DFT results

compound & symmetry & case & method & remark & result \\
\hline
unpassivated silicon (100) in the p(2×2) tilted-dimer structure & - & C atom (in C5H5; bonded to H and 2 C; C-C 1.42 Å) of the adsorbed product of the step MgCp2 → Mg(C5H5)* + C5H5*, coverage 0.85 per nm² & r2SCAN ΔSCF on r2SCAN+rVV10 geometries & not checked against measurements; the product may have lower forms; less sure, as electrons probably drifted into a level that the hole pulls down & C 1s BE shift from Cp2Mg vapor (reference atom: C bonded to H, 2 C and Mg) -0.61 eV; final-state (screening) contribution to the C 1s binding-energy shift relative to C bonded to H, 2 C and Mg in gaseous MgCp2 -3.13 eV \\
the reaction Ru(dmpd)2* → Ru(dmpd)* + dmpd* on Ru(10-15) precovered with 5.9 CO per nm² & - & 1.69 nm² cell, dmpd: 2,4-dimethylpentadienyl & harmonic transition-state theory on rev-vdW-DF2 & this method missed its lab check on clean surfaces' barriers; a lower path may have been missed; any barrier to entering the layer is left out; DFT didn't follow the whole path; may be too fast, as any rise to the separated fragments isn't counted & base-10 logarithm of the reaction probability per incident gas molecule at 300 °C, if not blocked by the layer 0.0 \\
bilayer of α-In2Se3-type Al2Te3 (fourfold side down) on α-In2Se3-type Al2Te3 (fourfold side up) in AcBbA AbBcA stacking & - & sites lettered from the bottom, anions in capitals & r2SCAN+rVV10 & not checked against measurements & relative energy (AcBbA BcCaB stacking taken as zero) 79.98 meV per unit cell; distance from the top atomic plane of the lower layer to the bottom atomic plane of the upper layer 4.382 Å \\
Co & P6$_3$/mmc, #194 & in shear on (11-20) along [0001], other stresses relaxed & PBEsol & past the first instability in PBEsol & relative volume change at 12.2% shear strain 0.7 %; relative volume change at 14% shear strain 0.9 %; relative volume change at 15.5% shear strain 1.1 %; relative volume change at 17.5% shear strain 1.3 %; relative volume change at 21% shear strain 1.7 % \\
transition state for phosphorus diffusion into Si-terminated tetragonal WSi$_2$(112) & - & 1.2 P atoms/nm², between its most stable site up to 2.15 Å deep and that 2.15 to 4.3 Å deep & rev-vdW-DF2 & rough, as the saddle is mainly a motion of other atoms; the saddle leads to a state with a displaced host atom & lower of the two P vibrational frequencies perpendicular to the path (host atoms fixed) 322 cm⁻¹; upper transverse-mode frequency of phosphorus in the rigid-lattice approximation 560 cm⁻¹ \\
Langmuir–Hinshelwood step H$_2$* + I* → HI* + H* on Si-terminated Mo$_5$Si$_3$(110) & - & - & optB88-vdW//rev-vdW-DF2 & not checked against measurements & reaction energy for separately adsorbed reactants and products 1.07 eV \\
amorphous In-Ga-Zn oxide (In:Ga:Zn = 1:3:6) & - & Zn atom (bonded to 3 O; to 4 O without the defect; 1.88 Å from the defect) at an O vacancy (charge 0; the missing O was bonded to 4 Zn; nearest metals Zn at 1.6 Å, Zn at 1.8 Å, Zn at 1.9 Å, Zn at 2.6 Å and Ga at 3.5 Å) & r2SCAN & not checked against measurements; a learned potential made the glass; with the core hole its sign may differ & initial-state zinc 1s core-electron binding energy minus its mean value in the film without defects 0.58 eV; change in the atom's initial-state Zn 1s binding energy on introducing the defect 0.79 eV \\
hydrogen-doped GeO$_2$ in the rutile (P42/mnm) structure (H on 1.04% of O sites, 7.5×10²⁰ H atoms per cm³) & - & periodic array of neutral dopants, at the undoped r2SCAN lattice, no spin-orbit coupling & r2SCAN & the same calculation in HSE06 missed its lab check & band-filling shift of the absorption edge for as many electrons in the rigid bands of the dopant-free host 1.048 eV; rigid-band electron optical effective mass of the undoped host at equal carrier density 0.412 m₀; unscreened plasma frequency ħω_p (rigid-band model of the undoped host, same electron density) 1.58 eV \\
InSb-I & - & substitutional bismuth impurity at the indium site (BiIn) & HSE06 & an unsure finite-size correction; spin-orbit coupling matters here, and is left out; a lower state may be missing; this method missed its lab check & (0/+1) thermodynamic transition level above the valence band edge 0.36 eV; (0/+1) thermodynamic transition level below the conduction band edge 0.00 eV \\
a-InGaZnO$_4$ model prepared by cooling at 270 K/ps & - & O atom (neighbours Ga at 1.85 Å (which has 4 O), Zn at 2.23 Å (5 O), In at 2.23 Å (3 O), In at 2.25 Å (5 O); 4.51 Å from the defect) at an O vacancy holding one H (charge 0; as H on metal; the missing O was bonded to 1 In and 3 Zn; nearest metals Zn at 1.9 Å, Zn at 2.1 Å, Zn at 2.3 Å, In at 2.5 Å and Ga at 3.7 Å) & LAK on r2SCAN geometries & a learned potential made the glass; the structure isn't a minimum in HSE06; this form is never the stable one in HSE06 & s-orbital spin population in the atom's PAW sphere 0.011 electrons; α minus β p-electron population in the atom's PAW sphere 0.076 electrons \\
Mg$_3$CdTe$_4$ & P-43m, #215 & substitutional zirconium impurity at the magnesium site (ZrMg), an ordered alloy, with the pure elements as reservoirs & r2SCAN+rVV10 with HSE06 band edges & not checked against measurements & defect formation energy at mid-gap 1.45 eV; favored charge state for the Fermi level at the gap center 1 e \\
Mo & Im-3m, #229 & (100) cleavage through a layer of substitutional Zn on Mo sites, 2.52 Zn per nm² or 1 per 4 primitive cells of the plane, neutral cell, cut between atomic planes 1.58 Å apart, with Zn on the relaxed surface after cleaving & r2SCAN & r2SCAN probably overstates the clean faces' magnetism & E$_{vac}$ − E$_F$ (of the face with Zn) 3.73 eV \\
aqueous reaction of H$_3$PO$_4$ with TiF$_3$-NH$_2$ (a model cluster for the oxidised surface of titanium nitride) that breaks the Ti–N bond & - & 3 further explicit waters, etchant at 1 mol/L, a path on which the metal first binds the new group & r2SCAN-D4/SMD//B3LYP-D4 & this method missed its lab check; includes the metal's uptake of water; the metal may hold too few waters & G(reactant complex) − G(separated reactants) at 25 °C -104.1 kJ/mol; G(TS1) − G(separated reactants) for Ti–O formation at 25 °C -75.7 kJ/mol; relative Gibbs energy of intermediate 1 (bond intact, new group other than H2O on the metal center, 25 °C, separated reactants = 0) -90.6 kJ/mol; Gibbs free energy of the second transition state (H transfer) relative to the separated reactants at 25 °C -84.0 kJ/mol; Gibbs free energy of the second intermediate (bond intact, new non-water ligand on the metal) relative to the separated reactants at 25 °C -122.3 kJ/mol; ΔG(isolated reactants → TS3) at 25 °C with Ti-N bond breaking and H transfer in TS3 -81.3 kJ/mol \\
SrZrO$_3$ (perovskite, 8 f.u. cell, 1 C in place of Zr) & - & stress-free, space group P1, pseudocubic axes a ≤ b ≤ c & LDA & the same calculation in PBEsol on the r2SCAN+rVV10 structure missed its lab check & ε$_∞$,aa 4.37; b-axis optical permittivity 4.36; clamped-ion dielectric constant in the c direction 4.41 \\
monoclinic HfO2 & P21/c & Si on Hf's site next to interstitial Li, in its lowest form at each charge & DD-r2SCAN & not checked against measurements & relaxation volume at charge -1, Fermi level at the top of the valence band 11.0 Å3; V$_{rel}$ (q = -1, E$_F$ = CBM) 9.7 Å3; sensitivity of the defect formation energy to biaxial tensile strain in the (001) plane, charge state -1, electron chemical potential at the VBM -214 meV/%; strain coefficient of the formation energy for uniaxial stress along [100], tension positive, charge state q = -1, E$_F$ = VBM -151 meV/% \\
reaction NH$_3$* + F* → NH$_2$* + HF* on Si/Ti-terminated C54-TiSi$_2$(131) (axes a < b < c) & - & - & harmonic transition-state theory on r2SCAN+rVV10//rev-vdW-DF2 & the same calculation in rev-vdW-DF2 missed its lab check on barriers & log10 of the forward rate coefficient in s⁻¹ per surface site at 200 °C, for unit coverages of the reactants -6.4; log10 of the forward rate coefficient in s⁻¹ per surface site at 300 °C, for unit coverages of the reactants -3.0; log10 of the forward rate coefficient in s⁻¹ per surface site at 400 °C, for unit coverages of the reactants -0.6; log10(k$_{rev}$/s⁻¹) at 300 °C, per site at unit coverages 11.3 \\
tetragonal SrTiO3 & I4/mcm & Cd on Ti's site, charge -2, atom: Ti with 6 O at 1.80 to 2.01 Å, 3.9 Å from the defect & r2SCAN & - & ground-state Bader charge of Ti 2.27 e; change in Ti Bader charge relative to the perfect crystal -0.02 e \\
zinc-blende GaAs & F-43m & O on As's site next to Sn on Ga's site, charge 0, atom: As with 3 Ga at 2.43 to 2.44 Å and 1 Sn at 2.67 Å, 2.7 Å from the defect & HSE06 ΔSCF on r2SCAN geometries & such values missed their lab check; one k-point can split like atoms by about 0.3 eV & ΔE$_B$(As 3d) relative to the perfect crystal -0.17 eV \\
bixbyite In$_2$O$_3$ & - & hafnium-magnesium pair (HfIn–MgIn), charge +1, spin 1/2, on the In site with 6 O at a mean 2.18 Å and the In site with 6 O at a mean 2.19 Å, about C1 symmetry, nucleus: In with 6 O at 2.12 to 2.29 Å, 2.29 Å from the atom with the most spin & DD-PBE0 on HSE06 geometries & - & indium-115 quadrupole coupling constant eQV_zz/h 185 MHz; net spin within the atom's Voronoi cell -0.005 electrons \\
bare Si0.5Ge0.5(100), with buckled dimers (p(2×2)) & - & N atom (in FN; bonded to F, and to Si and Ge of the surface) of reacted NF3 (split into FN (on Ge and Si), F (on Si) and F (on Ge)), coverage 0.82 per nm² & r2SCAN on r2SCAN+rVV10 geometries & one random arrangement of the alloy; other products may be lower & ground-state Bader charge of N -0.96 e \\
reaction AlH2(N(CH3)2)* → AlH2* + N(CH3)2* on Al/Cu-terminated θ-CuAl2(101) & - & - & r2SCAN+rVV10//rev-vdW-DF2 & the same calculation in rev-vdW-DF2 missed its lab check & activation energy (E$_a$) relative to the adsorbed reactant state 0.79 eV; E$_{TS}$ − E(gas-phase reactant) -1.59 eV \\
C on O's site with added F near the interface of amorphous SiO$_2$ on amorphous InGaZnO$_4$ (model 2) & - & 3.7 Å into the amorphous InGaZnO4 from interface 1 & r2SCAN & one site in one model; one charge is only metastable; includes a wider rearrangement of the stack; an unsure charge correction; the same calculation in HSE06 missed its lab check & +5/+4 CTL referenced to the VBM of amorphous InGaZnO$_4$ 3.61 eV \\
N migration (outward) at ScSi(010) (Sc termination) & - & axes c < a < b, 1.7 N atoms/nm², from its most stable site 2.15 to 4.3 Å deep to that up to 2.15 Å deep & RPBE on rescaled rev-vdW-DF2 geometries & not checked against measurements; run without spin, though it may be magnetic & overall activation energy (no ZPE) 0.96 eV \\
TiB$_2$ & P6/mmm, #191 & V_Ti–N complex, N next to 2 B, including the vacancy's formation, N taken from NH3 with release of H2, removed Ti referred to the pure element & RPBE on rescaled r2SCAN geometries & not checked against measurements & solution energy without ZPE correction 8.73 eV; heat of solution with the ZPE correction calculated in r2SCAN 8.31 eV \\
saddle point for the gas-phase InClI$_2$ + HI → InI$_3$ + HCl protonolysis reaction & - & singlet path & ωB97X-D3(BJ) & - & r_In–Cl (breaking bond) 2.46 Å; Mayer bond order of the breaking In–Cl bond 0.67; r_H–I (breaking bond) 1.78 Å; Mayer bond order of the breaking H–I bond 0.63; incipient In–I bond distance 2.83 Å; Mayer bond order of the developing indium–iodine bond 0.57 \\
beta-Si3N4 & P63/m & B on Si's site next to Ge on Si's site, charge 0, spin 1/2, about Cs symmetry & HSE06 & - & total net spin on boron atoms -0.01 electrons; total net spin on germanium atoms -0.01 electrons; total net spin on nitrogen atoms 1.02 electrons; total net spin on silicon atoms 0.00 electrons \\
SiCl$_4$* → SiCl$_3$* + Cl* on NiSi(111) (Ni/Si-terminated) with 1.9 nm⁻² of preadsorbed N,N'-dimethylacetamidinate & - & 1.54 nm² cell, Me-amd: N,N'-dimethylacetamidinate & r2SCAN+rVV10//rev-vdW-DF2 & the same calculation in rev-vdW-DF2 missed its lab check on clean surfaces' barriers; the search may have missed a lower arrangement of the layer; the saddle is mainly another motion than the bond's breaking; the clean surface's cell may differ in width & E$_{TS}$(covered) − E$_{TS}$(clean), both relative to the gas phase 0.04 eV \\
dissociation of [Hg(C$_3$H$_4$N$_2$)(H$_2$O)$_5$]²⁺ into [Hg(C$_3$H$_4$N$_2$)(OH)(H$_2$O)]⁺, H⁺ and 3 H$_2$O in water & - & ligand, in any protonation state: imidazole & PBE0-D3(BJ)/SMD//B3LYP-D4 with no outer waters and a literature proton hydration energy & the same calculation in ωB97M-V/SMD missed its lab check; the method's mean absolute error on like measurements is 4.1 log units & acid ionization constant (pK_a) at 25 °C -5.5 \\
reaction Ir(cod)(Cp)* → Ir(cod)* + (Cp)* on Ir(211) precovered with 7.7 O per nm² & - & 1.82 nm² cell, cod: 1,5-cyclooctadiene & harmonic transition-state theory on optB88-vdW//rev-vdW-DF2 & the same calculation in rev-vdW-DF2 missed its lab check on clean surfaces' barriers; any barrier to entering the layer is left out; DFT didn't follow the whole path; may be too fast, as any rise to the separated fragments isn't counted & base-10 logarithm of the reaction probability per incident gas molecule at 300 °C, if not blocked by the layer 0.0 \\
the reaction CH3C(O)CC(CH3)O* → CH3CCC(CH3)O* + O* on Co/Si-terminated CoSi2(110) & - & - & rev-vdW-DF2 & not checked against measurements; the surface itself rearranges & reaction energy for separately adsorbed reactants and products -0.99 eV \\
rutile TiO$_2$ & - & substitutional cobalt impurity at the titanium site (CoTi), charge -1, spin 2, about D2h symmetry, nucleus: O with 3 Ti at 1.94 to 1.99 Å, 4.5 Å from the atom with the most spin, mean of 2 alike & r2SCAN on HSE06 geometries & the ground state is unsure; in a test radical the isotropic part was over 25% off the all-electron value & a$_{iso}$(¹⁷O) -0.53 MHz; anisotropic part b of the ¹⁷O hyperfine interaction (A∥ = a$_{iso}$ + 2b) -0.25 MHz \\
shorted capacitor of polar (Pca21) ZrO2 (001) on Ti-ended TiN(111) and under Mo(110) & - & 8 cation planes thick, rock-salt TiN and bcc Mo strained to fit the film, abrupt single-domain model, polarization counted from cubic fluorite, polarized away from the top interface, at the interface that the polarization points toward & r2SCAN+rVV10 & not checked against measurements; the film reconstructed here & areal density of O(film)–Ti(electrode) contacts 22.5 per nm²; d$_{min}$(O_film–Ti_electrode) 2.01 Å; mean separation of film O and electrode Ti atoms in contact across the interface 2.15 Å; areal density of Zr(film)–Ti(electrode) contacts 23.8 per nm²; d$_{min}$(Zr_film–Ti_electrode) 2.75 Å; mean separation of film Zr and electrode Ti atoms in contact across the interface 3.25 Å \\